Calculated properties

| crystal | symmetry | system | theory | remark | result |
|---|---|---|---|---|---|
| ordered Ge$_{2.5}$Si$_{0.5}$N$_4$ | F$\bar{4}$3m | $\mathrm{Ga_{Ge}}$ defect (4-fold site), 1 of 10 replaced | PBE | - | total spin magnetic moment of the cell 0.928 μB; largest on-site spin moment 0.046 μB |
| hexagonal cesium nickel fluoride | - | neutral $\mathrm{Vac_{Ni}}$ defect, 30-atom host supercell | PBE | - | total spin magnetic moment of the cell 12 μB; largest on-site spin moment 1.919 μB |
| ordered Ge$_{1.5}$Si$_{1.5}$N$_4$ | Pm | $\mathrm{Sb_{Ge}}$ defect (site 2 of 3), 1 of 6 replaced | PW91 | doubtful: the moment doesn't fit the electron count, so bands are partly filled on this k-mesh | total spin magnetic moment of the cell 0.870 μB; largest on-site spin moment 0.160 μB |
| magnesium metavanadate | C2/m | neutral $\mathrm{Va_{O}}$ defect (3-fold site), 27-atom host supercell | r2SCAN | - | total spin magnetic moment of the cell 2 μB; largest on-site spin moment 1.530 μB |
| K$_3$Ta$_2$NbO$_9$ | P$\bar{3}$m1 | neutral $\mathrm{Vac_{Ta}}$ defect, 30-atom host supercell | PBE | doubtful | total spin magnetic moment of the cell 4.999 μB |
| ordered InSb$_{0.5}$As$_{0.5}$ | P$\bar{4}$m2 | neutral $\mathrm{Vac_{Sb}}$ defect, 32-atom simulation cell, +2% equibiaxial strain parallel to (001) | PBE | doubtful | total spin magnetic moment of the cell 0.202 μB; largest on-site spin moment 0.018 μB |
| RbO$_3$Cl | R3m | neutral $\mathrm{Vac_{Cl}}$ defect, 35-atom host supercell | r2SCAN | - | total spin magnetic moment of the cell 1 μB; largest on-site spin moment 0.308 μB |
| MgZnSn$_2$O$_6$ | R3 | neutral $\mathrm{Vac_{Zn}}$ defect, 40-atom host supercell | r2SCAN | - | total spin magnetic moment of the cell 2 μB; largest on-site spin moment 0.371 μB |